First-principles data

With r2SCAN+rVV10, we obtain for single Sb atom on free-standing monolayer 1H-MoS2 with a V_MoS6 vacancy complex (one Mo and its six S neighbours missing) (adsorbed state, relaxed) a Bader charge of Sb of -0.47 e, a Hirshfeld moment of Sb of 0.03 μB, a net spin moment of 1 μB and a shortest Sb-Mo distance of 2.96 Å.